Computed values

orthorhombic Pt5Cu (Cmmm)
functional: hybrid DFT (HSE06)
DOS within ~0.2 eV of EF: 0.560 states/eV per atom

hexagonal Ti4CdC2As (P-6m2), in the Hf4CdC2As lattice
functional: vdW-DF3-opt2
DOS within ~0.2 eV of EF: 0.825 states/eV per atom

trigonal Sn2PtTe6 (P-3m1), biaxial ε∥ = -3.6%, (10-10) plane
functional: DFT (LDA)
DOS within ~0.2 eV of EF: 0.465 states/eV per atom

UHg2 (P6/mmm)
functional: DFT-PBEsol
DOS within ~0.2 eV of EF: 1.468 states/eV per atom
mean Fermi velocity ⟨vF⟩: 1.948 10⁵ m/s
spin polarisation of the electronic states near the Fermi level: 62.31 %
largest atomic spin magnetic moment: 2.860 Bohr magnetons

rhombohedral Au2NiSn (R3m), +3.6% shear deformation between [1-100] and [0001]
functional: DFT (r2SCAN)
DOS within ~0.2 eV of EF: 0.521 states/eV per atom
mean Fermi velocity ⟨vF⟩: 6.495 10⁵ m/s
strain-induced change in total energy: 0.961 meV atom⁻¹
tangential stress: 0.499 GPa

rhombohedral Fe3AlN4 (R3m), biaxial ε∥ = +2.4%, (0001) plane
functional: DFT-PBEsol
DOS within ~0.2 eV of EF: 0.657 states/eV per atom
largest atomic spin magnetic moment: 0.000 Bohr magnetons
mean in-plane stress σ∥ (positive = tensile): 10.47 GPa
spin polarisation of the electronic states near the Fermi level: -1.98 %

tetragonal Ti4O5 (I4/m), biaxial ε∥ = +1%, (100) plane
functional: DFT-PBEsol
DOS within ~0.2 eV of EF: 0.440 states/eV per atom
strain-induced change in total energy: 2.894 meV atom⁻¹
mean in-plane stress σ∥ (positive = tensile): 4.582 GPa

orthorhombic Al4N2AsSb (Pmm2), under biaxial strain of +2% in the (100) plane, other dimensions fixed
functional: r2SCAN+SOC
DOS within ~0.2 eV of EF: 0.186 states/eV per atom

tetragonal Ir3Co4Ni (P4mm)
functional: DFT (r2SCAN)
DOS within ~0.2 eV of EF: 1.196 states/eV per atom
spin polarisation of the electronic states near the Fermi level: -35.32 %
largest atomic spin magnetic moment: 2.060 Bohr magnetons

rhombohedral Ni2AgAl4 (R3m)
functional: WC
DOS within ~0.2 eV of EF: 0.442 states/eV per atom

monoclinic TaMo2S4 (C2/m)
functional: DFT (r2SCAN)
DOS within ~0.2 eV of EF: 0.312 states/eV per atom

CoPd2 (C2/m), spins ferromagnetic
functional: DFT-PBEsol
DOS within ~0.2 eV of EF: 0.953 states/eV per atom
spin polarisation of the electronic states near the Fermi level: -71.04 %
Hill shear modulus: 70.93 GPa
aggregate Young's modulus Y (VRH): 190.8 GPa
largest atomic spin magnetic moment: 2.030 Bohr magnetons
Hill-averaged Poisson ratio: 0.345